First-principles data

orthorhombic Nb14WRh [Cmmm, No. 65], neutral point defect He_i, 32 atoms per supercell, pure elements as reference / DFT (PBEsol) / formation energy 3.24 eV
V15Co [Cmmm], neutral V vacancy (site 4 of 7), 32-atom cell, Co-rich / SOGGA (remark: doubtful: it includes the strain energy of another functional's geometry) / formation energy 3.18 eV
cubic ZrCo2Zn [Fm-3m, No. 225], neutral point defect Co_Zr, 32 atoms per supercell, pure elements as reference / MACE-MPA-0 (machine-learned potential) / formation energy 1.58 eV
tetragonal Sr2Cu3ZnSn4 [P-4m2, No. 115], neutral point defect Zn_Sn (site 3 of 3), 30 atoms per supercell, pure elements as reference / HSE06 hybrid DFT (remark: doubtful: it includes the strain energy of another functional's geometry) / formation energy 0.74 eV
tetragonal SrSnS2F [P4/nmm, No. 129], neutral point defect S_Sn, 40 atoms per supercell, pure elements as reference / PET-MAD-S 1.6 (machine-learned potential) / formation energy 1.94 eV
hexagonal Nb2CN [P-6m2, No. 187], neutral point defect V_N (site 1 of 2), 48 atoms per supercell, pure elements as reference / MS1 (remark: doubtful: it includes the strain energy of another functional's geometry) / formation energy 3.58 eV
monoclinic GeSi4C2 [Cm, No. 8], neutral point defect H_i, 42 atoms per supercell, pure elements as reference / optB88-vdW (remark: doubtful: it includes the strain energy of another functional's geometry) / formation energy 0.46 eV
CaSn2Bi2 [Cmcm], neutral Bi interstitial, 30-atom cell, from the pure elements / DFT-LDA (remark: doubtful: it includes the strain energy of another functional's geometry) / formation energy 0.23 eV
orthorhombic MgSe2 [Pnnm, No. 58], neutral point defect Mg_i, Se-rich case, periodic cell with 24 atoms / HSE06 hybrid DFT (remark: doubtful: it includes the strain energy of another functional's geometry) / formation energy 2.41 eV
rhombohedral Ti4WAl2C3 [R3m, No. 160], neutral point defect Al_W, 40 atoms per supercell, pure elements as reference / r2SCAN+SOC / formation energy 0.98 eV
tetragonal ordered In0.8Al0.2Sb [I-4, No. 82], neutral point defect In_i, 40 atoms per supercell, pure elements as reference / r2SCAN+D3(BJ)-ATM+SOC (remark: doubtful: it includes the strain energy of another functional's geometry) / formation energy 1.72 eV
monoclinic Cd5ZnTe6 [Pm, No. 6], neutral point defect H_i, 24 atoms per supercell, pure elements as reference / optB88-vdW / formation energy 1.56 eV
orthorhombic Ge2Si3C3 [Amm2, No. 38], neutral point defect Ge_i, 32 atoms per supercell, pure elements as reference / r2SCAN meta-GGA (remark: doubtful: it includes the strain energy of another functional's geometry) / formation energy 4.37 eV
tetragonal ordered RuGe0.125Si0.875 [P4/mmm, No. 123], neutral point defect V_Ru (next to 8 Si), 32 atoms per supercell, pure elements as reference / optB88-vdW (remark: doubtful: it includes the strain energy of another functional's geometry) / formation energy 1.93 eV
monoclinic In4Al2N3P3 [Cm, No. 8], neutral point defect V_In (next to 1 N and 3 P), 36 atoms per supercell, pure elements as reference / DFT-LDA (remark: doubtful: it includes the strain energy of another functional's geometry) / formation energy 2.58 eV
Ca2ScPt7P3 [I-4m2], neutral Pt vacancy (site 1 of 4), 26-atom cell, from the pure elements / DFT (PBEsol) / formation energy 2.39 eV
trigonal Mg2Zn4SSe5 [P3m1, No. 156], neutral point defect V_Mg (site 1 of 2), 48 atoms per supercell, pure elements as reference / r2SCAN+D3(BJ) / formation energy 5.25 eV
tetragonal Rh4CuZn3 [I4/mmm, No. 139], neutral point defect Rh_Zn (site 2 of 2), 32 atoms per supercell, pure elements as reference / DFT (PBEsol) / formation energy 1.11 eV
Fischer's salt (K3CoN6O12), neutral point defect V_K (site 2 of 2), 44 atoms per supercell, pure elements as reference / r2SCAN meta-GGA / formation energy 5.38 eV
tetragonal La2Ni3IrGe4 [P4mm, No. 99], neutral point defect Ge_Ni (5-fold site), 30 atoms per supercell, pure elements as reference / r2SCAN meta-GGA / formation energy 0.46 eV
Y3Pd3Ag2 [P63/mcm], neutral Y-on-Pd antisite, 32-atom cell, from the pure elements / DFT (PBEsol) / formation energy 1.88 eV
monoclinic ordered Ge0.25Si0.75 [Pm, No. 6], neutral point defect V_Si (site 11 of 12), Ge-rich case, periodic cell with 32 atoms / DFT (PBEsol) / formation energy 3.26 eV
rhombohedral GaAl6P6As [R3m, No. 160], neutral point defect Ga_Al (site 5 of 6), 42 atoms per supercell, pure elements as reference / HSE06 hybrid DFT (remark: doubtful: it includes the strain energy of another functional's geometry) / formation energy 0.43 eV
triclinic LuWO4Cl [P-1, No. 2], neutral point defect Lu_i, 28 atoms per supercell, pure elements as reference / r2SCAN meta-GGA (remark: doubtful: it includes the strain energy of another functional's geometry) / formation energy -1.58 eV
rhombohedral BaSrNCl [R3m, No. 160], neutral point defect V_Sr, 28 atoms per supercell, pure elements as reference / DFT (PBEsol) / formation energy 4.32 eV
Y2Rh3PdIn2 [P3m1], neutral Pd-on-Y antisite (next to 6 In, 1 Pd and 7 Rh), 32-atom cell, from the pure elements / PET-MAD-S 1.6 (machine-learned potential) / formation energy 2.58 eV
tetragonal NbZn2Ga [P4/mmm, No. 123], neutral point defect V_Ga, 32 atoms per supercell, pure elements as reference / r2SCAN meta-GGA (remark: doubtful) / formation energy 2.07 eV
cubic ScFeZn4 [F-43m, No. 216], neutral point defect V_Sc, 24 atoms per supercell, pure elements as reference / HSE06 hybrid DFT (remark: doubtful: it includes the strain energy of another functional's geometry) / formation energy 0.69 eV
orthorhombic Nb8Al [Fmmm, No. 69], neutral point defect Nb_Al, Al-rich case, periodic cell with 36 atoms / HSE06 hybrid DFT (remark: doubtful: it includes the strain energy of another functional's geometry) / formation energy 0.62 eV
rhombohedral B5P2As2Sb [R3m, No. 160], neutral point defect V_As (site 1 of 2), 30 atoms per supercell, pure elements as reference / DFT (PBEsol) / formation energy 5.75 eV
Ca6Zn5Sn [Immm], neutral Ca vacancy (next to 6 Ca, 2 Sn and 6 Zn), 24-atom cell, from the pure elements / HSE06 hybrid DFT (remark: doubtful: it includes the strain energy of another functional's geometry) / formation energy 1.27 eV
monoclinic Cd4HgZnTe6 [Cm, No. 8], neutral point defect H_i, 36 atoms per supercell, pure elements as reference / r2SCAN+rVV10 (remark: doubtful: it includes the strain energy of another functional's geometry) / formation energy 1.56 eV